Compound; Symmetry; Theory; Density of states within about 0.4 eV of the Fermi level [states/eV per atom]
WNbO4; P-421m; r2SCAN; 0.348